Computed values

With DFT (r2SCAN), we obtain for Ga₂Pd₄Y₃ (#12) an E_form of -0.9 eV/atom.
Calculations on Ce₂PbSi₂S₈ (#9) with DFT (r2SCAN) yield an E_form of -1.4 eV/atom.
With r²SCAN+rVV10, we obtain for C6H6N4S2 (P21/c) an E_form of 0.0 eV/atom.
With DFT (r2SCAN), we obtain for In₂La₅ (#72) an E_form of -0.4 eV/atom.
Calculations on ordered Na₁.₅Li₀.₅ZrS₃ (#12) with DFT (r2SCAN) yield an E_form of -1.7 eV/atom.
With DFT (r2SCAN), we obtain for ScBiNa₂O₄ (#10) an E_form of -2.2 eV/atom.
With DFT (r2SCAN), we obtain for CdNaF₃ (#161) an E_form of -2.7 eV/atom.
Calculations on Hf8N5 (P-4m2) with DFT (r2SCAN) yield an E_form of -1.5 eV/atom.
Calculations on Pd₈YP₂ (#12) with DFT (r2SCAN) yield an E_form of -0.7 eV/atom.
Calculations on PuCa₂Cs₃O₆ (#12) with DFT (r2SCAN) yield an E_form of -2.5 eV/atom.
With r²SCAN+rVV10, we obtain for BiIBr₄ (#15) an E_form of -0.5 eV/atom.
Calculations on CrV₂B₂ (#127) with DFT (r2SCAN) yield an E_form of -0.7 eV/atom.